DFT results

Compound  System  Method  q_Bader of the reacting Nb atom at the TS [e]  q_Bader of the reacting Zn atom at the TS [e]  q_Bader of the reacting C atom at the TS [e]
clean Nb(110)  reaction ZnEt2 → ZnEt* + Et* (dissociative adsorption), 1.23 nm² cell  r2SCAN+rVV10  0.36  0.25  -0.43